Simulation summary

At the rev-vdW-DF2 level, a single Re adatom on clean tetragonal W₂N(001) (β-Mo₂N structure) (remark: functionals disagree on its spin; the surface is metastable, as it has a lower form) shows a shortest distance to an W atom at the transition state of the lowest-barrier hop of 2.35 Å, a perpendicular height at the transition state for the most favourable hop, referenced to the clean surface's highest atom of 1.61 Å, an atoms-in-molecules (AIM) charge at the saddle point of the minimum-barrier hop of -0.26 e and a Hirshfeld spin moment (absolute value) of the diffusing adatom at the top of the lowest hopping barrier of 0.86 μB.
According to r2SCAN+rVV10, a single Fe adatom at a close-packed step of W(110) (remark: the slab's magnetism may be an artefact) has a shortest distance to an W atom at the bottom of the step of 2.43 Å, a Bader charge at the step's foot of 0.04 e and an absolute Hirshfeld spin magnetic moment at the base of the step of 3.07 μB.
At the r2SCAN+rVV10 level, a P monomer on the bare WC(0001) surface with W termination shows a d(ad–W), shortest, most stable site of 2.44 Å, a height h at the preferred adsorption site, above the top atom of the clean surface of 1.76 Å, a Bader charge at the preferred adsorption site of -0.81 e and an abs(ms) of the adatom from Hirshfeld partitioning, lowest-energy adsorption site of 0.00 μB.